{"compound": "hexagonal Y2Tc3Ru(10-10) surface", "space_group": "P63/mmc, No. 194", "method": "r2SCAN", "electron work function [eV]": 2.97}
{"compound": "monoclinic MgZr2N3(10-1) surface", "space_group": "C2/m, No. 12", "method": "r2SCAN", "electron work function [eV]": 2.18}
{"compound": "rhombohedral NaLaFe6Pt2Sb24(10-11) surface", "space_group": "R-3, No. 148", "system": "spin polarisation off", "method": "r2SCAN", "electron work function [eV]": 4.49}
{"compound": "tetragonal SrPd2Al2(100) surface", "space_group": "P4/nmm, No. 129", "method": "r2SCAN", "electron work function [eV]": 3.64}
{"compound": "cubic RuC(110) surface", "space_group": "F-43m, No. 216", "method": "r2SCAN", "electron work function [eV]": 4.71}
{"compound": "monoclinic Ta5Nb4Ni28(20-1) surface", "space_group": "C2/m, No. 12", "system": "spin polarisation off", "method": "r2SCAN", "electron work function [eV]": 4.16}
{"compound": "tetragonal TiCuAl4(116) surface", "space_group": "I4/mmm, No. 139", "method": "PBEsol", "electron work function [eV]": 4.49}
{"compound": "trigonal Sb2As(01-11) surface", "space_group": "P-3m1, No. 164", "method": "r2SCAN+rVV10", "electron work function [eV]": 4.26}
{"compound": "tetragonal Cu6Zn6Al(110) surface", "space_group": "I4/mmm, No. 139", "method": "r2SCAN", "electron work function [eV]": 4.72}
{"compound": "Tc5BeSi2", "space_group": "I4/mcm", "system": "(100) surface", "method": "r2SCAN", "electron work function [eV]": 5.01}
{"compound": "cubic ordered W0.5Mo0.5Tc(211) surface", "space_group": "Fm-3m, No. 225", "method": "r2SCAN", "electron work function [eV]": 4.35}
{"compound": "L12 Ni3Ge(211) surface", "method": "r2SCAN", "electron work function [eV]": 4.64}
{"compound": "trigonal Na2Ca2N(0001) surface", "space_group": "P-3m1, No. 164", "method": "r2SCAN+rVV10", "electron work function [eV]": 3.62}
{"compound": "orthorhombic MgNbB4(210) surface", "space_group": "Pmma, No. 51", "method": "r2SCAN", "electron work function [eV]": 4.21}
{"compound": "RuB", "space_group": "P63/mmc", "system": "(11-22) surface", "method": "r2SCAN", "electron work function [eV]": 4.99}
{"compound": "hexagonal ScTi2B4C(10-15) surface", "space_group": "P63/mmc, No. 194", "method": "r2SCAN", "electron work function [eV]": 4.22}